Simulation summary

thermal ALD of NbSi2 on Si-terminated NbSi2(10-12) from Nb(CH3O)5, then SiHCl3, then H2, doses: 10 Pa for 2 s then 100 Pa for 10 s then 100 Pa for 10 s, with 5 s purges
functional: a mean-field microkinetic model on r2SCAN+rVV10//rev-vdW-DF2 (worse than guessing on published processes)
remark: this model missed its lab check; growth from the precursor alone may be false; the model has no sink for the precursor's carbon, so any that stays limits growth; some by-products' volatility is assumed; saturation is unsure, as dense layers rebuild the surface; no growth of NbSi2, with solid C favoured; that may be false, as this functional puts deposition too far uphill; not yet steady
net Nb atom uptake per ALD cycle at 200 °C: 0.0092 atoms/nm²
net Si atom uptake per ALD cycle at 200 °C: 0.00 atoms/nm²